Calculated properties

InGaZnO4 quenched into the amorphous state at 270 K ps⁻¹, Ga atom (neighbours O at 1.84, 1.86 and 1.87 Å; H at 1.59 Å; nearest metal Zn at 2.93 Å; 1.59 Å from the defect) at an O vacancy holding one H (charge -1; as H on metal; the missing O was bonded to 2 In, 1 Ga and 1 Zn; nearest metals Ga at 1.8 Å, Zn at 1.9 Å, In at 2.3 Å, In at 3.5 Å and In at 3.6 Å) / LAK ΔSCF on r²SCAN geometries (remark: not checked against measurements; a learned potential made the glass; metals trap two of the electrons, and in HSE06 such forms are almost never as stable as charge +1; includes a lasting rearrangement of the glass; without the cell's charged background, about 0.2 eV higher per unit of positive charge) / core-electron binding energy shift ΔCEBE of Ga 2p from the Ga mean in the defect-free film -0.11 eV
amorphous-phase Ga2O3, Ga atom (with a share of the trapped electrons; neighbours O at 1.91, 2.03, 2.05 and 2.11 Å; nearest metal Ga at 2.41 Å; 4.09 Å from the defect) at interstitial H (charge -1; as a hydroxyl; nearest metals Ga at 2.5 Å, Ga at 2.6 Å, Ga at 2.6 Å, Ga at 2.7 Å and Ga at 3.0 Å) / HSE06 ΔSCF on r²SCAN geometries (remark: not checked against measurements; a learned potential made the glass; metals trap two of the electrons, and in HSE06 such forms are almost never as stable as charge +1; without the cell's charged background, about 0.2 eV higher per unit of positive charge) / core-electron binding energy shift ΔCEBE of Ga 2p from the Ga mean in the defect-free film -0.43 eV